Compound & Space group & System & Theory & Remark & Result \\
\hline
Co4OsAl & C2/m & - & r2SCAN & - & net magnetic moment μ 1.29 μB/atom \\
SnCdAsP & No. 24 & interstitial lithium atom & a hydrogen-like model (on r2SCAN+rVV10's band mass) & a hydrogen-like estimate & donor level below the CBM 0.00 eV; ionisation energy of the defect's deepest level with respect to the closer band edge 0.00 eV \\
Cu2HgGeTe2S2 & C2 & - & r2SCAN & - & calculated E_gap 0.00 eV \\
AgNiLa & No. 63 & - & r2SCAN & - & V/N 21.2 A^3/atom \\